{"compound": "Co", "space_group": "Fm-3m", "system": "A-type step on the (111) surface, no reconstruction, monolayer-high, from the (112) vicinal surface with 5.7 Å wide terraces", "method": "RPBE on rescaled PBEsol geometries", "remark": "the same calculation in r2SCAN+rVV10 missed its lab check", "formation energy per step-edge period [meV]": 420, "step energy per unit length [meV/Å]": 167.2}
{"compound": "hexagonal La2O3", "system": "C substitutional on La, spin magnetic moments of 0 and 1 μB in charge states +1 and 0, respectively", "method": "r²SCAN", "remark": "one charge is never the lowest (negative U); such energies were too low in their lab check", "vertical defect-to-conduction-band transition energy, initial charge 0 [eV]": 1.28}
{"compound": "bare diamond(100), with symmetric dimers (2×1)", "system": "etch step XeF2(g) → F (on 1 C) + XeF (on 1 C) (XeF2 breaking its Xe-F bond), 1.01 nm² cell", "method": "RPBE//r2SCAN+rVV10", "remark": "not checked against measurements; its electronic state is in doubt; r2SCAN+rVV10's magnetism here may be an artefact", "binding energy of the reactant to the surface (negative if bound) [eV]": 0.21, "product energy minus the sum of the isolated reactant energies [eV]": -1.61}
{"compound": "(111) face of bare nickel", "system": "ordered monolayer of the thiol C12H23F3S (R-SH → RS* + ½ H2, R = 12,12,12-trifluorododecyl)", "method": "r2SCAN+rVV10 on rev-vdW-DF2 geometries", "remark": "not checked against measurements; a small difference, which magnifies errors", "grafting energy per additional molecule between grafting densities of 3.21 and 3.85 nm⁻² (negative = favourable) [eV]": -2.7, "grafting energy per additional molecule between grafting densities of 3.85 and 4.81 nm⁻² (negative = favourable) [eV]": -2.7}
{"compound": "amorphous oxide of In and Ga in the atomic ratio 1:1", "system": "O atom (bonded to 2 In and 1 Ga at 1.80 to 2.17 Å), pristine structure from quench run 5", "method": "r²SCAN", "remark": "such values missed their lab check; a learned potential made the glass", "NQCC C_Q for ¹⁷O [MHz]": 4.32, "η (EFG)": 0.64}
{"compound": "gaseous SnCl3(NH2)", "system": "name: amidotrichlorotin", "method": "G0W0@ωB97X-D3(BJ)//ωB97X-D3(BJ)", "ionisation energy of occupied level 1, counted from the highest, degenerate levels grouped [eV]": 11.0}
{"compound": "amorphous oxide of In and Zn in the atomic ratio 2:1", "system": "O atom (bonded to 3 In; 3.74 Å from the defect) at interstitial H (charge +1; as a hydroxyl; nearest metals Zn at 2.4 Å, In at 2.6 Å, In at 2.7 Å, In at 2.7 Å and Zn at 3.0 Å)", "method": "HSE06 on r2SCAN geometries", "remark": "such values missed their lab check; a learned potential made the glass; includes a lasting rearrangement of the glass", "NQCC C_Q for ¹⁷O [MHz]": 5.40}
{"compound": "ScF3(100), fivefold site", "system": "ligand transfer F* + Si(CH3)3(NMe2) → NMe2* + SiF(CH3)3, which hands NMe2 to a top Sc atom (originally bonded to 5 F), periodic surface cell, 1.62 nm² in area", "method": "r2SCAN+rVV10", "remark": "this method missed its lab check on barriers; the product has a lower form", "Ea,overall (largest rise from any state to a later one, incl. desorption) [eV]": 2.52}